Simulation summary

* MoAu<sub>5</sub> (space group P-62m), ε<sub>biax</sub> = +2% in the (0001) plane, all other strains zero: r2SCAN density of states N(E) averaged over approximately E<sub>F</sub> ± 0.2 eV 0.547 states/eV per atom, spin polarisation of the electronic states near the Fermi level 13.38 %, max. atomic spin moment m<sub>s</sub> 1.436 μB, strain energy 15.22 meV per atom, mean biaxial stress (tension positive) 6.347 GPa